Formula, Case, Theory, Remark, Result
HF-induced Si–C bond scission in SiF3–CH3 (low-k OSG cluster model) in water, "1 further explicit water, etchant at 1 mol/L, associative path", PBE0-D3(BJ)/SMD//B3LYP-D4, this method missed its lab check; the change with temperature is unreliable, common logarithm of the transition-state theory (TST) rate per bond per second in 1 molar etchant at 80 °C -9.6
the aqueous cleavage of the Si-O bond of Si(OSiH3)2F-OSiH3 (a cluster model of SiO2) by acid hydrolysis with H3O⁺, "3 further explicit waters, etchant at 1 mol/L, associative path", PBE0-D3(BJ)/SMD//B3LYP-D4, "this method missed its lab check; the change with temperature is unreliable; probably too high, as the hydronium must stay beside the bond", common logarithm of the transition-state theory (TST) rate per bond per second in 1 molar etchant at 80 °C -4.4; common logarithm of the transition-state theory (TST) rate per bond per second in 1 molar etchant at 160 °C -3.0